* polar orthorhombic (Pca21) HfO2 with Zr on 25% of the cation sites, with the dopants filling adjacent cation planes in turn, normal to the polar phase's a axis, stress-free, Hf24Zr8O64 cell, uniform polarization reversal with the polar and spacer layers swapping roles: HSE06 on r2SCAN+rVV10 geometries (remark: not checked against measurements; may be too low, as this method's own top may lie elsewhere; another path to the same state is lower) barrier height for polarization switching 49.2 meV per formula unit
* gas-phase ion-pair formation e⁻ + TeH(SiMe3) → Te(SiMe3)⁺ + H⁻ + e⁻: PBE0-D3(BJ)//ωB97X-D3(BJ) (remark: not checked against measurements) thermodynamic threshold (T = 0 K) 9.98 eV
* reaction Ru(cymene)(chd)* → Ru(cyclo[C(CH(CH3)2)CHCHC(CH2)CHCH])(chd)* + H* on Ru(0001) precovered with 3.8 NH per nm², 1.59 nm² cell, chd: 1,3-cyclohexadiene, cymene: p-cymene: RPBE//rev-vdW-DF2 (remark: the reactant is unbound in this method, so this means little) activation barrier relative to the adsorbed reactant 1.86 eV
* the aqueous cleavage of the Si-Ge bond of Si(GeH3)(OH)2-GeH3 (a cluster model of SiGe) by HF, 3 further explicit waters, etchant at 1 mol/L, associative path: ωB97M-V/SMD//B3LYP-D4 (remark: this method missed its lab check) complexation free energy at 25 °C (reactant complex minus separated reactants) 23.0 kJ mol⁻¹, G_rel of the 1st TS (Si–F formation with 2-fold H transfer, 25 °C, separated reactants as reference) 53.7 kJ mol⁻¹, free energy of intermediate 1 (adduct) at 25 °C with respect to the separated reactants 45.9 kJ mol⁻¹, Gibbs energy of the 2nd intermediate with respect to the infinitely separated reactants at 25 °C (bond ruptured, new group attached to the centre) 36.5 kJ mol⁻¹, relative Gibbs energy of the post-reaction complex (25 °C, separated reactants as zero) -99.4 kJ mol⁻¹
* diamond-cubic Ge (space group Fd-3m), Hg on Ge's site, net spin 1 μB at charge -1 and 0 μB at charge -2: HISS (remark: this method missed its lab check) charge-state transition level (−/2−) referenced to the VBM 0.40 eV, charge-state transition level (−/2−) under the CBM 0.66 eV [measured: Ge (Fd-3m): defect level above the valence band = 0.23 eV (for Hg, double acceptor, second level)]
* amorphous In-Ga-Zn oxide (In:Ga:Zn = 10:1:1), O atom (bonded to 3 In at 2.06 to 2.10 Å), defect-free, quenched sample 1: LAK on r2SCAN geometries (remark: such values missed their lab check; a learned potential made the glass) oxygen-17 quadrupolar coupling C_Q 5.16 MHz
* amorphous SiO2 with 4.1 Si-CH3 per nm², I atom (in HfI3; bonded to Hf; one of 3 alike) of reacted HfI4 (split into HfI3 (on O) and I (on Si)), coverage 0.69 per nm²: HSE06 ΔSCF on r2SCAN+rVV10 geometries (remark: its lab check passed, but had no case like this; one small patch, and a learned potential made the glass; other products may be lower) I 3d5/2 XPS peak position on a binding-energy scale zeroed at the adsorbate-free surface's vacuum level and calibrated with one measured line 625.10 eV
* gas-phase ion-pair formation e⁻ + TiCp(OMe)3 → Ti(OMe)3⁺ + Cp⁻ + e⁻: r2SCAN-D4//ωB97X-D3(BJ) (remark: not checked against measurements) thermodynamic threshold (T = 0 K) 7.79 eV
* 1,3-cyclohexadiene/Rh(111) adsorption system, chd: 1,3-cyclohexadiene: RPBE//rev-vdW-DF2 (remark: the same calculation in rev-vdW-DF2 missed its lab check on binding energies) adsorption Gibbs free energy ΔG_ads(T, p) at T = 200 °C and p = 10 Pa, harmonic approximation 0.66 eV, adsorption Gibbs free energy ΔG_ads(T, p) at T = 300 °C and p = 10 Pa, harmonic approximation 0.94 eV, adsorption Gibbs free energy ΔG_ads(T, p) at T = 400 °C and p = 10 Pa, harmonic approximation 1.23 eV
* Si-substituted Pbca Hf0.5Zr0.5O2 (antipolar orthorhombic), Si/(all cations) = 6.25%, clamped to the polar phase's (001) plane at -3% biaxial strain, in its own lowest orientation, one quasi-random Hf15Zr15Si2O64 cell: HSE06 on r2SCAN+rVV10 geometries (remark: not checked against measurements) computed VBM–CBM gap (counting any defect levels) 5.27 eV
* GaN, Co on the Ga site, charge -1, spin 3/2, about C3v symmetry, nucleus: Ga with 4 N at 1.91 to 1.96 Å, 3.18 Å from the atom with the most spin, mean of 6 alike: r2SCAN on HSE06 geometries (remark: the isotropic part lacks core polarization; in a test radical the isotropic part was over 25% off the all-electron value) isotropic hf interaction constant a of ⁶⁹Ga 2.19 MHz, axial hyperfine coupling constant b of ⁶⁹Ga (with A∥ = a + 2b) -0.52 MHz
* interstitial hydrogen near the Al2O3/Si(001) heterointerface, 7.9 Å into the Si from interface 2, the lower (001) face of Si against Al2O3, bonded to 2 Si at charge +1, bonded to 1 Si at charge -1: HSE06 (remark: one site in one model) total spin moment in charge state +1 0.00 Bohr magnetons, nearest-neighbour distance of the H atom (H–Si), q = +1 1.588 angstrom, IAO partial charge on H (charge state +1) -0.14 e
* gaseous Ge(O)Me, name: methyloxogermanium: B2GP-PLYP-D3(BJ)//ωB97X-D3(BJ) (remark: not checked against measurements) VIE 9.36 eV, IP_ad 7.86 eV, vertical electron affinity 1.84 eV, electron affinity (adiabatic) 2.10 eV, VDE of the anion 2.38 eV
* amorphous InGaZnO4 (a-InGaZnO4), O atom (neighbours Ga at 1.89 Å (which has 4 O), Zn at 1.95 Å (4 O), In at 2.30 Å (6 O), In at 2.50 Å (5 O); 3.98 Å from the defect) at an O vacancy (charge +2; the missing O was bonded to 3 In and 1 Zn; nearest metals In at 2.1 Å, Zn at 2.2 Å, In at 2.4 Å, In at 2.9 Å and Ga at 3.0 Å), 1 eV broadening, energy scale calibrated to ZnO's measured peak: r2SCAN with half a core hole (remark: such values missed their lab check; a learned potential made the glass) rising-edge energy at 0.25 Mb in the O K-edge absorption spectrum 531.32 eV, E_centroid (O K-edge XAS, 528–548 eV) 538.69 eV, E_peak (O K-edge XAS, peak 1 of 3) 533.0 eV, hν at the 2nd of 3 O K-edge absorption maxima 538.0 eV, energy of the 3rd of 3 absorption maxima at the oxygen K edge 540.3 eV
* CH3CH2CH2C(ads) → CH3CH2CHC(ads) + H(ads) on IrAl(110) with mixed Al/Ir termination: optB88-vdW//rev-vdW-DF2 (remark: not checked against measurements) reaction energy with each species adsorbed separately -0.14 eV
* amorphous multicomponent oxide with In, Ga and Zn cations in a mole ratio of 1:2:1, O atom (bonded to 3 Ga; 2.74 Å from the defect) at an O vacancy holding one H (charge +1; as H on metal; the missing O was bonded to 3 Ga; nearest metals Ga at 1.9 Å, Ga at 2.3 Å, Ga at 2.3 Å, Zn at 2.5 Å and Ga at 3.4 Å): r2SCAN (remark: such values missed their lab check; a learned potential made the glass) oxygen-17 quadrupolar coupling C_Q 5.42 MHz, asymmetry parameter of the nuclear quadrupole interaction 0.64